{"compound": "Li8MnO6", "space_group": "#148", "system": "under an applied pressure of 2.5 GPa", "method": "GGA-PBEsol", "remark": "doubtful", "effective mass of electrons [m0]": 4.14}